Task: estimate the r²SCAN result for cubic TaRhNi₄ (F4̄3m, no. 216) ((001) plane strained biaxially by +1.5%).
Answer: density of states within about 0.2 eV of the Fermi energy 1.055 states/eV per atom, energy relative to the unstrained structure 7.238 meV/atom and average in-plane stress (tensile positive) 6.243 GPa

Q: What does PBEsol give for NiAg3 (P4/mmm)?
A: The density of states within about 0.2 eV of the Fermi energy is 0.621 states/eV per atom, the average Fermi velocity is 4.562 10⁵ m/s, the modulus of rigidity (Hill average) is 40.20 GPa, the E_Hill is 109.9 GPa, the second-order elastic constant C11 is 194.6 GPa and the second-order elastic constant C12 is 90.61 GPa.

Q: What does vdW-DF-cx give for rhombohedral PdAu₂Zn₂ (R3̄m, no. 166) (under 1.5 GPa pressure)?
A: The density of states within about 0.2 eV of the Fermi energy is 0.220 states/eV per atom.

Q: What does PBEsol give for cubic Ca₄Pt (Pm3̄m, no. 221)?
A: The density of states within about 0.2 eV of the Fermi energy is 0.659 states/eV per atom.

Q: What does PBEsol give for CaCoMnGe2 (I-4m2)?
A: The density of states within about 0.2 eV of the Fermi energy is 0.506 states/eV per atom, the spin polarisation in the vicinity of the Fermi level is -21.10 %, the modulus of rigidity (Hill average) is 55.90 GPa, the E_Hill is 141.3 GPa, the second-order elastic constant C11 is 163.8 GPa and the second-order elastic constant C12 is 53.29 GPa.

Task: estimate the r²SCAN result for orthorhombic MgTiZnGa (Pmmm, no. 47).
Answer: density of states within about 0.2 eV of the Fermi energy 0.424 states/eV per atom, average Fermi velocity 4.629 10⁵ m/s, directionally averaged bare plasma frequency 4.256 eV and orientation-averaged ρλ product 15.18 10⁻¹⁶ Ω m²

Task: estimate the HISS+SOC result for tetragonal Pt₂AgCu₅ (P4/mmm, no. 123).
Answer: density of states within about 0.2 eV of the Fermi energy 0.230 states/eV per atom

Q: What does vdW-DF-cx give for fluorite-type PtAl₂ (Fm3̄m, no. 225)?
A: The density of states within about 0.2 eV of the Fermi energy is 0.396 states/eV per atom and the average Fermi velocity is 9.910 10⁵ m/s.

Task: estimate the LDA result for CrRh2 (P63/mmc).
Answer: density of states within about 0.2 eV of the Fermi energy 0.783 states/eV per atom

Q: What does HSE06 give for V6PtCd (Pm-3) (on the lattice of V6PtIn)?
A: The density of states within about 0.2 eV of the Fermi energy is 0.830 states/eV per atom.

Q: What does HISS+SOC give for orthorhombic BaCaIrAgN (Imma, no. 74) ((001) plane strained biaxially by -1%)?
A: The density of states within about 0.2 eV of the Fermi energy is 0.396 states/eV per atom, the energy relative to the unstrained structure is 3.137 meV/atom and the average in-plane stress (tensile positive) is -2.179 GPa.

Q: What does LDA give for tetragonal Y₃Hg₂Ga (P4/mmm, no. 123) (lattice parameters set to Y₃Au₂Ga values)?
A: The density of states within about 0.2 eV of the Fermi energy is 0.971 states/eV per atom.